DFT results

compound & symmetry & case & method & remark & result \\
\hline
CsTbSiS4 & P2_12_12_1, orthorhombic & at 600 kelvin & r2SCAN+rVV10 & - & cubic anharmonic force as a percentage of the harmonic force at classical thermal displacements 24; percentage share of four-phonon interactions in the scattering of heat-conducting phonons 17; percentage of lattice thermal conductivity from wave-like tunnelling 25 \\
NaAg3S2 & Fd-3m, cubic & - & r²SCAN & - & distance to the convex hull 0.0 meV atom⁻¹; energy of cohesion 3.06 eV per atom; crystal density 5.71 g/cm³ \\
Ba2BiSbO6 & R-3 & - & r²SCAN & without LO-TO splitting & highest phonon wavenumber at q = 0 (without LO–TO splitting) 685 1/cm \\
groutite (MnO(OH)) & - & - & r2SCAN+U and HSE06 & - & strongest IR peak position 2891 1/cm; I_IR of the strongest band 3745 km/mol; total integrated IR intensity 5880 km/mol; highest polar LO phonon frequency 3115 1/cm \\
K2Cu2GeS4 & P2/c, monoclinic & electrons in the conduction band & r2SCAN + SOC & - & (PF/τ)_max (300 K) 4.9 ×10¹⁰ W/(m K² s); (PF/τ)_max (600 K) 8.7 ×10¹⁰ W/(m K² s); (PF/τ)_max (900 K) 12 ×10¹⁰ W/(m K² s) \\
low-temperature Ag7PS6 argyrodite & - & - & r²SCAN & signs depend on the cell's orientation & d14 18.7 pC/N \\
mullite-type YMn2O5 & - & - & r2SCAN+U & - & 0 K compliance matrix element S11 6.66 1/TPa; 0 K compliance matrix element S22 3.44 1/TPa; 0 K compliance matrix element S33 3.53 1/TPa; 0 K compliance matrix element S12 -1.49 1/TPa; 0 K compliance matrix element S13 -1.67 1/TPa; 0 K compliance matrix element S23 -0.62 1/TPa \\
Mg2NiH4 & C2/c & - & r²SCAN & - & ε(0) 16.5 \\
Ca3GeSe4 & Pmm2, orthorhombic & - & r2SCAN and r2SCAN+rVV10 & - & electronic dielectric constant 7.78; ionic part of the relative permittivity 26.8; refractive index n 2.79; linear birefringence 0.426; reflectance in the transparent region below the gap 0.223; electronic part of the polarisability (α_el) 33.4 Å³ per formula unit \\
KCrS2 & R-3m & - & r²SCAN & - & vib. free energy (50 K) 40 meV atom⁻¹; vib. free energy (100 K) 37 meV atom⁻¹; vib. free energy (200 K) 24 meV atom⁻¹; vib. free energy (298 K) 0.0 meV atom⁻¹; vib. free energy (600 K) -114 meV atom⁻¹; vib. free energy (1000 K) -324 meV atom⁻¹ \\
Ba4AgAuO6 & Cmcm, orthorhombic & - & HSE06 & - & electronic dielectric constant 4.55; refractive index n 2.13; linear birefringence 0.081; reflectance in the transparent region below the gap 0.131; electronic part of the polarisability (α_el) 28.5 Å³ per formula unit \\
Ca3Ga4O9 & Cmm2, orthorhombic & - & r²SCAN & - & electronic dielectric constant 3.28; ionic part of the relative permittivity 7.28; refractive index n 1.81; linear birefringence 0.003; reflectance in the transparent region below the gap 0.083; electronic part of the polarisability (α_el) 22.0 Å³ per formula unit \\
Ba4NiSbO8 & Cmmm, orthorhombic & - & r2SCAN+U & - & volume per atom 15.6 Å³ per atom \\
Tl2Te3 & C2/c, monoclinic & valence-band holes & r2SCAN + SOC & The undoped crystal's own electrons and holes change the coefficient by 10 μV/K or more up to 10¹⁸ per cm³ at 600 K and up to 10¹⁹ at 900 K, and the second set's often at heavier doping and lower temperature too. Those values, of which some even have their sign reversed, hang on the gap, and on giving electrons and holes the same relaxation time. r2SCAN usually makes a gap too narrow. HSE06 gives these bands a gap of 0.68 eV & Seebeck coefficient S at T = 600 K and doping concentration 1e+18 cm⁻³ 348 μV/K; Seebeck coefficient S at T = 600 K and doping concentration 1e+19 cm⁻³ 441 μV/K; Seebeck coefficient S at T = 600 K and doping concentration 1e+20 cm⁻³ 260 μV/K; Seebeck coefficient S at T = 600 K and doping concentration 1e+21 cm⁻³ 102 μV/K \\
Sr2ZnSbN & P2_1/m, monoclinic & valence-band holes & r2SCAN + SOC & The undoped crystal's own electrons and holes change the coefficient by 10 μV/K or more up to 10¹⁹ per cm³ at 900 K, and the second set's often at heavier doping and lower temperature too. Those values hang on the gap, and on giving electrons and holes the same relaxation time. r2SCAN usually makes a gap too narrow. HSE06 gives these bands a gap of 1.00 eV & Seebeck coefficient S at T = 600 K and doping concentration 1e+18 cm⁻³ 492 μV/K; Seebeck coefficient S at T = 600 K and doping concentration 1e+19 cm⁻³ 305 μV/K; Seebeck coefficient S at T = 600 K and doping concentration 1e+20 cm⁻³ 138 μV/K \\
La2Se3 & Pnma, orthorhombic & - & r2SCAN+rVV10 & without LO-TO splitting & highest phonon wavenumber at q = 0 (without LO–TO splitting) 199 1/cm \\